[r2SCAN+rVV10] H-covered Si(001)-2×1 with unrebonded SB steps, reaction SiH2(g) + H* → SiH3* (insertion in a surface bond) at a surface Si atom at a step's edge, 4.73 nm² cell (remark: not checked against measurements; a structure isn't fully relaxed): adsorption energy of the reactant before it reacts (negative values mean binding) = -1.18 eV, reaction energy relative to the separated reactants = -2.82 eV
[rev-vdW-DF2//r2SCAN+rVV10] α-cristobalite SiO2(101) with 4.9 Q3 silanols per nm², etch step (*O)3Si(OH) + HF(g) → (*O)3SiF + H2O(g) (HF replacing OH), cell area 1.63 nm² (remark: not checked against measurements): ΔE_ads before reaction (negative if bound) = -0.63 eV, E_rxn, isolated reactants to isolated products = -0.20 eV, overall reaction energy at the most favorable site found, separated reactants to separated products = -0.30 eV, reaction energy from the separated reactants to the adsorbed products, before desorption = -0.53 eV, E_des(product) = 0.32 eV